First-principles data

Q: What does RPBE ΔSCF on r2SCAN+rVV10 geometries give for a C atom (bonded to 2 F and C, and to O of the surface) of intact adsorbed hexafluorobutadiene on 0.25 ML O(fcc)/Ir(111)-(2×2) (adsorbate coverage of 0.98 per nm²) (remark: its lab check passed, but had no case like this; at best metastable, as a reacted form is lower; a bond of the surface opens)?
A: The core-level C 1s binding energy (from the Fermi level, calibrated to one measured line) is 289.17 eV.

Task: estimate the DFT-r2SCAN result for polar orthorhombic (Pca21) Hf0.5Zr0.5O2 with Ce on 6.25% of the cation sites ((111) film at +1% biaxial strain, one quasi-random Hf15Zr15Ce2O64 cell, uniform polarization reversal with the polar and spacer layers swapping roles) (remark: not checked against measurements).
Answer: energy of the reversed state relative to the start, with the dopants left in place 0.0 meV per formula unit and spontaneous polarization (half the charge switched along c) 47.0 μC/cm²